Simulation summary

According to HSE06, the (V$_{C}$ + P$_{Si}$) complex in zinc-blende SiC (3C host, spin-1/2 center in the +2 charge state, symmetry close to C_3v) has a summed spin population Σρ(C) of 0.32 electrons, a summed spin population Σρ(P) of 0.34 electrons and a summed spin population Σρ(Si) of 0.34 electrons.